Computed values

LaNiN [P42/mmc], O substituting for N, 1 in 8 by HSE06 -> substitutional energy -2.51 eV
Co3Pt4Ni2, (100)-cut slab, about 8 Å thick (on the ordered crystal's own axes), with Al for the outermost Pt by HSE06 -> DOS within ~0.2 eV of EF 0.275 states/eV per atom, spin polarization near the Fermi level 3.85 %, maximum local spin moment 2.317 μB
B2 ZrCo [Pm-3m], (110) surface, 13.3 Å film by SevenNet-l3i5 (machine-learned potential) (remark: not the ground state) -> surface formation energy 1.22 J m⁻²
Mo4SSe5Te2 [P1], neutral S-on-Mo antisite (site 1 of 4), 24-atom cell, from the pure elements by HSE06 (remark: doubtful: it includes the strain energy of another functional's geometry) -> E_form 5.50 eV
Ba2Au3Ga4Ge [C222], point defect Si_Ga (site 2 of 3), 1 in 12 by r2SCAN -> DOS within ~0.4 eV of EF 0.444 states/eV per atom
gamma-sodium molybdate, neutral point defect Va_Mo, 28-atom cell by RS-DDH -> calculated max. energy gap near EF 6.629 eV, calculated E_LUMO − E_HOMO 6.629 eV; vs observed: undoped Na2MoO4 (Fd-3m): optical gap = 4.57 eV (absorption edge from [F(R)hv]^2 plot, UV-Vis diffuse reflectance)
Sc4Sb3Se [Cmmm], point defect Sn_Sb (site 1 of 2), 1 in 12 by SG4 -> DOS within ~0.4 eV of EF 0.322 states/eV per atom
Fe3Co2Ni5 [P3m1] by r2SCAN (remark: doubtful: it includes the strain energy of another functional's geometry) -> ΔHf 0.03 eV/atom
TlZnCl3(0 0 1) surface [C2/m], 19.4 Å film by PBEsol -> calculated electronic band gap 3.93 eV
CsZn4P3 [P4/mmm], Ge substituting for P (8-fold site), 1 in 12 by PBEsol -> substitutional energy 0.86 eV
Ta2Mo2S5Se3 [P3m1] by r2SCAN+D3(BJ) -> cell parameter a 3.295 Å, c-axis length 25.05 Å
MoPd8(1 1 0) surface [I4/mmm], 5.8 Å film by PBEsol -> surface formation energy 1.76 J m⁻²
Pb2Sn2SeS3 [Cm] by PET-OMat-S (machine-learned potential) -> volume per atom 26.8 Å³/atom
LaPdIn2 [Cmcm], (001) surface, 18.7 Å film by r2SCAN -> E_vac − EF 3.93 eV
RuIr4(1 0 0) surface [I4/m], 6.0 Å film by PBEsol -> E_vac − EF 5.17 eV
Ta4Nb2MoWCo4 [Amm2] by r2SCAN+rVV10 -> DOS within ~0.4 eV of EF 0.860 states/eV per atom, E_mix (ref. Ta2NbMoCo2 and Ta2NbWCo2, both Fmm2) -0.298 meV/atom
CaMgZn2Al [I-4m2] by PBEsol -> volume per atom 20.2 Å³/atom
Ti2WRu(1 1 0) surface [P4/mmm], 6.5 Å film by optB88-vdW -> E_vac − EF 4.74 eV
Pd3AuSb8 [R-3], point defect In_Sb (next to 1 Au, 2 Pd and 1 Sb), 1 in 16 by r2SCAN+rVV10+SOC (remark: doubtful: it includes the strain energy of another functional's geometry) -> substitutional energy 0.16 eV
SrIr2In2 [P4/nmm], neutral point defect In_Ir (4-fold site), 30-atom cell by HSE06 -> DOS within ~0.4 eV of EF 0.368 states/eV per atom
eta-carbide-type Ti4Cu2O, point defect Nb_Cu, 1 in 8 by HSE06 (remark: doubtful: it includes the strain energy of another functional's geometry) -> substitutional energy 1.19 eV
Ca8Sb5P [I-4], neutral B interstitial, 28-atom cell by r2SCAN -> largest atomic shift in the host crystal 0.724 Å
Hf2CoNi6 [C2/m] by HSE06 -> total magnetic moment per atom 0.45 μ_B/atom
Mn2FePdNi2(1 1 0) surface [P4mm], 7.7 Å film by SevenNet-0 (machine-learned potential) -> surface formation energy 1.31 J m⁻²